First-principles data

C1 Hf4 N3 [#123] was studied in MACE-MPA-0 (machine-learned potential), where its volume equals 12 Å³ per atom.